r2SCAN+rVV10 gives a neutral C atom on Si's site in clean Si(001)-2×1, strained by +3.0% in its plane (2.51 nm² cell) (remark: this method missed its lab check; a bare dimer is flat rather than buckled in some state; on this stretched face a flat dimer may be lower) a segregation energy from the ninth atomic layer to the sixth atomic layer, negative if favorable of -0.05 eV. RPBE//r2SCAN+rVV10 gives a neutral Pb atom on Si's site in Br-covered Si(001)-2×1 (2.36 nm² cell) (remark: r2SCAN+rVV10 missed its lab check) a segregation energy from the ninth to the sixth atomic layer, negative if favourable of -0.02 eV.